Calculated properties

[r2SCAN+D4] ScSeI (Pmmn, #59): calculated E_g = 1.77 eV
[HSE06 hybrid DFT] LaPa3O9 (P3m1, #156): calculated E_g = 3.98 eV